According to optB88-vdW, a sheet of ZrSnPtS6 (space group Cm) (2 layers) has a calculated band gap of 1.26 eV.

At the hybrid DFT (HSE06) level, the (100) surface of BaMg2AgZn (space group I4mm) (9.1 Å slab) shows a calculated band gap of 0.00 eV.

According to r²SCAN+rVV10, GeAs2Te4 (space group C2/m) has a calculated band gap of 0.22 eV.

According to HISS, the (11-20) surface of SrPtO3 (space group R-3) (11.1 Å slab) has a calculated band gap of 3.02 eV.